Computed values

formula, method, remark, rate per path of hopping in the second easiest direction (25 °C) [s⁻¹], rate per path of hopping in the second easiest direction (100 °C) [s⁻¹], rate per path of hopping in the second easiest direction (250 °C) [s⁻¹], rate per path of hopping in the second easiest direction (400 °C) [s⁻¹]
"single Ag atom adsorbed on clean orthorhombic NiSi(010) (Pnma axes, b shortest)", transition-state theory on RPBE with r²SCAN+rVV10's prefactor, "the same calculation in r2SCAN+rVV10 missed its lab check on barriers; the thin slab distorts; the surface is metastable, as it has a lower form", 190, 21000, 4.2e+06, 8e+07
individual Cu atom on the (110) surface of Ir, transition-state theory on RPBE with PBEsol's prefactor, the same calculation in r2SCAN+rVV10 missed its lab check on barriers, 0.00014, 0.28, 1600, 190000
single Co atom adsorbed on clean GaAs(110), transition-state theory on HSE06//r²SCAN+rVV10 with r²SCAN+rVV10's prefactor, "the same calculation in r2SCAN+rVV10 missed its lab check on barriers; it lies within the top layers, so is no ordinary adatom; assumes that the spin changes freely along the path", 0.37, 160, 150000, 7e+06
"single Pt adatom on Pt(110)-(1×2), with missing rows", transition-state theory on RPBE with r²SCAN+rVV10's prefactor, the same calculation in r2SCAN+rVV10 missed its lab check on barriers, 6.1e-08, 0.00054, 17, 5300
individual Ir atom on the (110) surface of Rh, transition-state theory on PBEsol, the same calculation in r2SCAN+rVV10 missed its lab check on barriers; functionals disagree on its spin, 2.2e-21, 8.5e-15, 2.8e-07, 0.0041
isolated Ni adatom on Cl-terminated Si(100)-(2×1) (one Cl per dimer atom), transition-state theory on r²SCAN+rVV10, "this method missed its lab check on barriers; it lies within the top layers, so is no ordinary adatom", 5.6e-11, 2.4e-06, 0.45, 380
adsorbed Ru monomer on Cu(110) stretched biaxially by 1.5%, transition-state theory on r²SCAN+rVV10, "not checked against measurements; the adatom is metastable, as it's lower once it enters or rearranges the surface", 1.8e-19, 3.6e-13, 5.4e-06, 0.051
single Ru adatom on W(110) with Sb in a quarter of its top layer, transition-state theory on PBEsol with r²SCAN+rVV10's prefactor, "not checked against measurements; the adatom is metastable, as it's lower once it enters or rearranges the surface; the adatom is partly embedded, or the surface buckles under it; the added element's arrangement is assumed", 7.3e-12, 4e-07, 0.099, 98
single Cu adatom on 1 ML pseudomorphic Ru/Mo(110), transition-state theory on PBEsol with r²SCAN+rVV10's prefactor, "not checked against measurements; the added element's arrangement is assumed; the prefactor is assumed, and may be tenfold off", 490, 48000, 8.8e+06, 1.6e+08
single Cu atom adsorbed on clean InP(110), transition-state theory on PBEsol with r²SCAN+rVV10's prefactor, the same calculation in r2SCAN+rVV10 missed its lab check on barriers, 0.00013, 0.23, 1200, 130000
single Co atom adsorbed on clean GaN(10-10), transition-state theory on r²SCAN+rVV10, this method missed its lab check on barriers; functionals disagree on its spin, 1.7e-09, 3.6e-05, 2.9, 1600
single Rh atom adsorbed on clean InAs(110), transition-state theory on rev-vdW-DF2 with r²SCAN+rVV10's prefactor, "the same calculation in r2SCAN+rVV10 missed its lab check on barriers; the adatom is metastable, as it's lower once it enters or rearranges the surface; it lies within the top layers, so is no ordinary adatom", 1.4e-14, 2.4e-09, 0.0023, 4.6